Within HSE, the V_{Ga}× defect (6-fold site) in Ba₄Ga₂O (P2₁/m, monoclinic) (28-atom cell, from the pure elements) (remark: doubtful: it includes the strain energy of another functional's geometry) is found to have a defect formation energy of 1.0 eV.
Within r²SCAN, the V_{Al}× defect in Mg₆ZnAl (P6̄m2, hexagonal) (48-atom cell, from the pure elements) is found to have a defect formation energy of 0.7 eV.
Within r²SCAN, the V_{Rb}× defect in RbAgI₂ (I4̄m2, tetragonal) (36-atom cell, from the pure elements) is found to have a defect formation energy of 3.8 eV.
The Laᵢ× defect in SrLa₂AlO (P4/mmm, tetragonal) (30-atom cell, from the pure elements) was studied in r2SCAN+SOC (remark: doubtful: it includes the strain energy of another functional's geometry), where its defect formation energy equals 2.9 eV.
The V_{Co}× defect in Ba₂CoAgN (P4/mmm, tetragonal) (30-atom cell, from the pure elements) was studied in GGA-PBEsol, where its defect formation energy equals 2.1 eV.
Within r²SCAN, the Nᵢ× defect in TiNbCo₄ (C2/m, monoclinic) (36-atom cell, from the pure elements) (remark: doubtful: it includes the strain energy of another functional's geometry) is found to have a defect formation energy of -0.4 eV.
Within HSE, the V_{Ba}× defect (9-fold site) in Ba₂As (Pnma, orthorhombic) (24-atom cell, As-rich) (remark: doubtful: it includes the strain energy of another functional's geometry) is found to have a defect formation energy of -1.2 eV.
Within HSE, a neutral Ag-on-Au antisite (next to 1 Ag and 7 In) in Au3Ag2In4 (P3m1) (36-atom cell, from the pure elements) (remark: doubtful: it includes the strain energy of another functional's geometry) is found to have a defect formation energy of 0.7 eV.